First-principles data

Compound; Symmetry; System; Functional; Remark; Smallest-magnitude principal value of the ¹³C hyperfine tensor [MHz]; ¹³C hyperfine tensor eigenvalue with the second-largest absolute value [MHz]; Largest-magnitude principal value of the ¹³C hyperfine tensor [MHz]; Core-polarization contribution to the ¹³C isotropic hyperfine coupling constant [MHz]
3C-SiC; F-43m; N on C's site next to a vacancy of Si, 3C polytype, charge 0, spin 3/2, about C3v symmetry, nucleus: C with 4 Si at 1.88 to 1.90 Å, 2.91 Å from the atom with the most spin, mean of 3 alike; hybrid DFT (HSE06); "a state with opposed spins is lower; not HSE06's ground state"; 4.63; 4.68; 9.52; -1.55